First-principles data

Q: What does r²SCAN molecular dynamics give for the recoil ejection of AlH from the surface of initially adsorbate-free Al(111) slab with H added at an areal density of 14.5 nm⁻² (kick along the outward normal to the group AlH as a whole, which has 3 Al-H bonds to the surface and whose Al lies 1.58 Å below the highest atom, 0.83 nm² cell at 0 K, one trajectory after a recoil of 4.146 eV, the departing fragment being the kicked atoms with any ligands that hung on them, less any that have broken away)?
A: The maximum backward pull on the departing fragment is 2.89 eV/Å and the Δz at F_max for the departing fragment is 1.10 angstrom.

Task: estimate the r²SCAN molecular dynamics result for the recoil ejection of SiHCl2 from the surface of H-covered Si(110) (one H on each first-layer Si) after incorporating 2.4 HCl units per nm² of surface (kick along the outward normal to the group SiHCl2 as a whole, which has 1 Si-Si bond to the surface and whose Si lies 1.19 Å below the highest atom, 1.25 nm² cell at 0 K, one trajectory after a recoil of 6.352 eV, the departing fragment being the kicked atoms with any ligands that hung on them, less any that have broken away).
Answer: maximum backward pull on the departing fragment 2.16 eV/Å and Δz at F_max for the departing fragment 0.97 angstrom